DFT results

| Compound | Space group | Functional | Result |
|---|---|---|---|
| GaMnSm3S7 | P63 | DFT (r2SCAN) | net magnetic moment excluding 4f moments 0.00 μB per formula unit |
| Ba7Au4O | C2/m | DFT (r2SCAN) | number of electrons in occupied 5p states per Ba atom 5.9; DOS-weighted average of E − EF over occupied Ba 5p states -14.41 eV; number of electrons in occupied 5d states per Au atom 9.8; DOS-weighted average of E − EF over occupied Au 5d states -4.70 eV; number of electrons in occupied 2p states per O atom 5.3; DOS-weighted average of E − EF over occupied O 2p states -3.25 eV |
| InPdF6 | P-1 | DFT (r2SCAN) | stiffness matrix element C45 -0.2 GPa; stiffness matrix element C46 2.9 GPa; stiffness matrix element C56 19.3 GPa |
| Co3Fe5 | Im-3m | DFT (r2SCAN) | density of states at the Fermi energy 0.24 per eV per atom |
| IrLaBa2O6 | C2/m | DFT (r2SCAN) | shortest Ir–O bond length 1.96 Å; shortest La–O bond length 2.34 Å; shortest Ba–O bond length 2.80 Å |
| Pb2Bi2Te5 | P-3m1 | hybrid DFT (HSE06) | computed band gap Eg 0.0 eV |
| AgMnSe2 | P-3m1 | hybrid DFT (HSE06) | computed band gap in one spin channel 2.30 eV |
| Ag2Mg2F7 | Fd-3m | DFT (r2SCAN) | logarithmic volume derivative of the magnetic moment 0.05; hydrostatic bulk modulus 97.2 GPa |